Simulation summary

Within r²SCAN+rVV10, a t-ZrO2 (101) slab in vacuum (P42/nmc, 5 cation layers) (indexing cell: 3.6 × 3.6 × 5.2 Å, surface substitution: O → 2 F, count on each face: 4 per 45 Å² cell) (remark: not checked against measurements; it may have no barrier to the lower form; only metastable) is found to have an average cation–F bond length for surface F coordinated to 1 cation of 1.87 Å, a mean QTAIM charge of surface fluorine bonded to 1 cation of -0.64 e, a mean surface M–(μ_2-F) bond distance of 2.17 Å, an average Bader charge on surface F atoms bonded to 2 cations of -0.76 e, a mean surface M–(μ_3-F) bond distance of 2.27 Å and an average Bader charge on surface F atoms bonded to 3 cations of -0.78 e. Within r²SCAN+rVV10, a t-Hf0.5Zr0.5O2 (112) slab in vacuum (P42/nmc, 8 cation layers) (3 HF adsorbed on each side of the slab per 37 Å² cell, Hf and Zr on alternating planes, indexed to a 3.6 × 3.6 × 5.2 Å bulk cell) (remark: not checked against measurements; it may have no barrier to the lower form; only metastable) is found to have an average cation–F bond length for surface F coordinated to 1 cation of 1.99 Å, a mean QTAIM charge of surface fluorine bonded to 1 cation of -0.75 e, a mean surface M–(μ_2-F) bond distance of 2.20 Å, an average Bader charge on surface F atoms bonded to 2 cations of -0.77 e, a mean surface M–(μ_3-O) bond distance of 2.07 Å and an average Bader charge on surface O atoms bonded to 3 cations of -1.30 e. Within r²SCAN+rVV10, a free-standing (011) film of 5 cation layers cut from polar orthorhombic (Pmn21) HfO2 (indexed on a 3.4 × 5.1 × 3.8 Å cell, with 1 × (F⁻ added on the positive face and O replaced by F on the negative face) per 43 Å² cell) (remark: not checked against measurements; it may have no barrier to the lower form; only metastable) is found to have a mean bond length of F bound to 1 cation (at the polarization's positive face) of 1.90 Å, a mean Bader charge of F bound to 1 cation (at the polarization's positive face) of -0.68 e, an average bond length d_avg of O coordinated to 3 metal atoms at the surface with positive polarization charge of 2.15 Å, a mean Bader charge of 3-coordinate oxygen at the positively polarised face of -1.32 e, an average bond length d_avg of O coordinated to 4 metal atoms at the surface with positive polarization charge of 2.18 Å and a mean Bader charge of 4-coordinate oxygen at the positively polarised face of -1.33 e. Within r²SCAN+rVV10, a substrate-free TiO2 film (tetragonal rutile, P42/mnm) with (101) orientation and 6 layers of cations (2×1 surface unit cell, area 50 Å², HF adsorbed on both sides, 5 on each) (remark: not checked against measurements) is found to have an average cation–F bond length for surface F coordinated to 1 cation of 1.81 Å, a mean QTAIM charge of surface fluorine bonded to 1 cation of -0.66 e, a mean surface M–(μ_2-F) bond distance of 1.99 Å, an average Bader charge on surface F atoms bonded to 2 cations of -0.73 e, a mean surface M–(μ_2-O) bond distance of 1.80 Å and an average Bader charge on surface O atoms bonded to 2 cations of -1.03 e.